DFT results

| Compound | Case | Theory | Remark | Result |
|---|---|---|---|---|
| SiH₄ on a Si(100)-(2×1) slab whose dimer atoms each carry one Cl | 0.85 intact molecules per nm² | r2SCAN+rVV10 | - | minimum non-bonding separation of adsorbate Si from surface Cl 3.67 Å; largest adsorption-induced change in Si-H bond length 0.001 Å |
| SiH₂I₂ on a Ge(100)-(2×1) slab whose dimer atoms each carry one Cl | 0.78 intact molecules per nm² | r2SCAN+rVV10 | at best metastable, as a reacted form is lower in r2SCAN+rVV10 | minimum non-bonding separation of adsorbate Si from surface Cl 3.56 Å; largest adsorption-induced change in I-Si bond length 0.005 Å; largest adsorption-induced change in Si-H bond length -0.002 Å |
| SiH₄ + chlorinated monoclinic HfO₂(1̄11) system with 2.3 terminal and 6.9 bridging Cl per nm² | 0.76 intact molecules per nm² | r2SCAN+rVV10 | - | minimum non-bonding separation of adsorbate Si from surface Cl 3.62 Å; largest adsorption-induced change in Si-H bond length 0.003 Å |